Simulation summary

According to r2SCAN+rVV10, a free-standing (111) film of 5 cation layers cut from cubic P-43m ZrO2 (at -4.5% biaxial strain, bare, held to its symmetry) (remark: not checked against measurements; keeps its phase only while its symmetry is held) has a mean bond length of O bound to 3 cations (at the polarization's negative face) of 2.17 Å, a mean Bader charge of O bound to 3 cations (at the polarization's negative face) of -1.34 e, a mean bond length of O bound to 4 cations (at the polarization's negative face) of 2.21 Å and a mean Bader charge of O bound to 4 cations (at the polarization's negative face) of -1.35 e.